Computed values

At the SevenNet-0 (machine-learned potential) level, CsRb2Sn3Br9 (space group P-3m1, trigonal) shows a highest zone-center phonon frequency of the computed cell of 150.1 cm⁻¹.

At the PET-MAD-S 1.6 (machine-learned potential) level, Si3Ge5 (space group P-43m, cubic) shows a highest zone-center phonon frequency of the computed cell of 399.5 cm⁻¹ and an enthalpy of mixing ΔH_mix with respect to pure Fd-3m germanium and Fd-3m silicon of 5.304 meV per atom.